Simulation summary

| formula | case | method | remark | log10 of the reactive sticking coefficient at 300 °C, neglecting site blocking by the layer |
|---|---|---|---|---|
| conversion of adsorbed CH$_{3}$CH$_{2}$OH to adsorbed CH$_{3}$CH$_{2}$O plus adsorbed hydrogen on Ru(0001) covered beforehand by 1.3 hfac per nm² | 1.59 nm² cell, hfac: hexafluoroacetylacetonate | harmonic transition-state theory on rev-vdW-DF2 | this method missed its lab check on clean surfaces' barriers; the barrier may be too high, as the path starts above the reactants' lowest state; any barrier to entering the layer is left out | -0.9 |
| Rh(acac)3* ⟶ Rh(CH$_{3}$C(O)CHC(CH$_{2}$)O)(acac)2* + H* over Rh(111) at a precoverage of 3.2 C$_{2}$H$_{5}$ nm⁻² | 1.57 nm² cell, acac: acetylacetonate | harmonic transition-state theory on rev-vdW-DF2 | this method missed its lab check on clean surfaces' barriers; any barrier to entering the layer is left out; may be too fast, as any rise to the separated fragments isn't counted | -0.1 |
| the reaction Ir(CH2CHCH2)3* → Ir(CH2CHCH2)2* + CH2CHCH2* on Ir(111) precovered with 3.1 CH2CHCH2 per nm² | 1.61 nm² cell | harmonic transition-state theory on RPBE//rev-vdW-DF2 | any barrier to entering the layer is left out; may be too fast, as any rise to the separated fragments isn't counted | -24.5 |
| the reaction NH3* → NH2* + H* on Mo(321) precovered with 1.8 acac per nm² | 1.67 nm² cell, acac: acetylacetonate | harmonic transition-state theory on rev-vdW-DF2 | this method missed its lab check on clean surfaces' barriers; the layer has a lower arrangement that the search missed; any barrier to entering the layer is left out | 0.0 |
| reaction AlI3* → AlI2* + I* on Al-terminated θ-CuAl2(001) precovered with 2.2 acac per nm² | 1.83 nm² cell, acac: acetylacetonate | harmonic transition-state theory on RPBE//rev-vdW-DF2 | the layer has a lower arrangement that the search missed; the surface itself rearranges; the layer rearranges into a higher form than its reference, and a lower one may exist; may be too fast, as any rise to the separated fragments isn't counted | -11.8 |
| SiH$_{3}$N(CH$_{3}$)$_{2}$* → N(CH$_{3}$)$_{2}$* + SiH$_{3}$* on tetragonal MoSi$_{2}$(112) (Si-terminated) with 8.1 Cl/nm² preadsorbed | 1.24 nm² cell | harmonic transition-state theory on optB88-vdW//rev-vdW-DF2 | the same calculation in rev-vdW-DF2 missed its lab check on clean surfaces' barriers; the layer has a lower arrangement that the search missed; the surface itself rearranges; the layer rearranges into a higher form than its reference, and a lower one may exist; may include a further rebuilding of the surface; may be too fast, as any rise to the separated fragments isn't counted | -30.7 |
| bond cleavage in WO$_{2}$Cl$_{2}$* forming WO$_{2}$Cl* + Cl* on Si-terminated tetragonal WSi$_{2}$(112) after preadsorption of 8.0 Cl atoms nm⁻² | 1.24 nm² cell | harmonic transition-state theory on rev-vdW-DF2 | this method missed its lab check on clean surfaces' barriers; the layer has a lower arrangement that the search missed; the saddle has no imaginary mode on a rigid slab; the surface itself rearranges; the layer rearranges into a higher form than its reference, and a lower one may exist; may include a further rebuilding of the surface; may be too fast, as any rise to the separated fragments isn't counted | -2.5 |
| reaction Ni(CO)$_{4}$* → Ni(CO)$_{3}$* + CO* on Ni/Si-terminated NiSi(111) precovered with 4.3 I per nm² | 1.16 nm² cell | harmonic transition-state theory on RPBE//rev-vdW-DF2 | may be too fast, as any rise to the separated fragments isn't counted | -26.8 |